With HSEsol, we obtain for sulvanite-type copper tantalum telluride an optical permittivity ε_opt of 7.79, a lowest zone-centre optical mode frequency of 62 cm-1 and a wavenumber of the highest vibrational mode at the Brillouin zone center with TO–LO splitting of 234 cm-1.
With r²SCAN+rVV10, we obtain for Ge2S3 [Pnma] an E_form of -0.28 eV atom⁻¹.
With G₀W₀@r²SCAN, we obtain for vanadium pentoxide [#62] a minimum vertical band gap from one-shot GW with spin-orbit coupling of 3.84 eV and a calculated G0W0+SOC direct–fundamental gap difference of 0.14 eV.
Calculations on β-nickel pyrophosphate with r²SCAN+U yield a G of 69 GPa and a modulus of elasticity of 178 GPa.
With AMSET without the carriers' screening of phonons (r²SCAN's bands fitted to HSE06's, with spin-orbit coupling), we obtain for Mg4Te3Se [Pmm2] (temperature: 600, bands: hse06, carriers: holes, doping: 19) a Seebeck coefficient calculated with AMSET at 600 K and a hole concentration of 10¹⁹ cm⁻³ of 418 μV K⁻¹, a p-type PF_max (AMSET, 600 K) of 4.2 μW/(cm K²), a p-type PF_max (AMSET, best axis, 600 K) of 7.1 μW/(cm K²), an AMSET peak σS² along the most favorable axis divided by σS² along the least favorable axis at equal p-type doping and 600 K of 3.5 and a dimensionless figure of merit at 600 K, optimized over hole concentration, for an assumed phonon thermal conductivity of 0.22.
Calculations on Na6GaNb3Si6O24 [#1] with r²SCAN yield a K_0 of 109 GPa.
Calculations on K2TbCl5 [#62] with HSE06 yield a highest zone-centre vibrational wavenumber from HSE06, excluding the LO shift of 255 cm-1, an absolute Raman efficiency of the dominant line above 50 cm⁻¹ at the HSE06 level of 31.4 10⁻⁹ per cm and steradian, a sum of HSE06 scattering efficiencies of all Raman peaks above 50 cm⁻¹ excluding longitudinal optical phonons of 97.3 10⁻⁹ per cm and steradian, a fraction of the total integrated Raman intensity in the strongest peak (HSE06) of 32 % and an ω of the strongest Raman mode in HSE06 of 238 cm-1.
Calculations on HfAl2 [#227] with r²SCAN yield a G of 107 GPa and a modulus of elasticity of 250 GPa.
With r²SCAN+rVV10, we obtain for BaGeTeO6 [#188] a mean atomic volume of 14.5 Å³ per atom.
Calculations on ScHf3 [#221] with r²SCAN yield an E_form of 0.11 eV atom⁻¹.
With r²SCAN, we obtain for the (105) surface of Cu2HgSiS4 [I-42m] a surface energy of 0.47 J/m2.
Calculations on InCrF6 [#148] with HSE06 yield a calculated direct band gap of 4.96 eV, a calculated band gap in the presence of spin-orbit coupling of 4.96 eV, a calculated density of 4.12 g/cm³ and an E_compound − E_competing phases of -1 meV per atom.
Calculations on Sb2TeSe2 [#166] with strained cells' levels (r²SCAN, without spin-orbit coupling) yield an electron DP constant of 3.7 eV.
With Boltzmann equation in PET-MAD, on a structure that the potential relaxed and DFT didn't, we obtain for chalcopyrite cadmium silicon arsenide [#122] (temperature: 300) a relative coherence contribution to the lattice thermal conductivity at room temperature (BTE, machine-learned potential) of 1.37 %, a 4-phonon scattering normalised by total scattering for heat-transporting modes at room temperature (phonon Boltzmann equation, MLFF) of 12.4 %, a Λ at κ_cum/κ_L = 0.5 (MLP-based phonon BTE, 300 K) of 235.2 nm, a 300 K lattice thermal conductivity (LTC) along a from the Peierls–Boltzmann equation using a machine-learned potential of 8.83 W/(m K), a κ_lat along the b axis at room temperature from the phonon Boltzmann equation with a machine-learned potential of 8.83 W/(m K) and a lattice thermal conductivity along [001] at room temperature obtained by solving the BTE with MLIP force constants of 8.24 W/(m K).
Calculations on barium superoxide [#15] with r²SCAN yield a calculated band gap E_g of 0.00 eV.
With HSE06, we obtain for CuCd3 [#136] a calculated band gap E_g of 0.00 eV.